DFT results

Within anisotropic Eliashberg theory in r²SCAN, NbTi4CN4 (I4/mmm, #139) is found to have a Tc (anisotropic Eliashberg, r2SCAN) of 15.3 K.
Within r²SCAN, Sc3B4O (01-15) (R-3m, #166) is found to have a surface energy per unit area of 2.35 J m⁻².
Al25Si4 (I-43m) was studied in r²SCAN, where its degree of current spin polarization (negative when minority-spin dominated) equals 0.00 %, its ħω_p (minimum over directions) equals 5.95 eV, its plasma frequency maximized over polarization directions equals 5.95 eV, its bulk resistivity times mean free path, ρ0λ equals 11.4 10⁻¹⁶ Ω m², its ρλ along the best axis equals 11.4 10⁻¹⁶ Ω m² and its ρλ along the worst axis equals 11.4 10⁻¹⁶ Ω m².
Al10MgCa4C10 (C2/m, #12) (wavelength: 405, thickness: 400, diameter: 20, bias: 0.8, gap: HSE06, bands: semilocal) was studied in AMSET (on r²SCAN's bands), where its photodiode electron mobility μn equals 124.3 cm2/V·s and its hole mobility in the photodiode equals 50.2 cm2/V·s.